First-principles data

Calculations on a Ga atom (with a share of the trapped electrons; neighbours O at 1.86, 1.87 and 1.88 Å; nearest metal Zn at 2.54 Å; 1.76 Å from the defect) at an O vacancy (charge 0; the missing O was bonded to 2 Ga and 1 Zn; nearest metals Zn at 1.6 Å, Ga at 1.8 Å, Ga at 1.8 Å, Zn at 3.2 Å and In at 3.4 Å) in amorphous InGaZnO4 generated with a cooling rate of 270 K/ps with r2SCAN (remark: a learned potential made the glass) yield a s-electron gain inside the atomic sphere vs. the same atom with no defect of 0.05.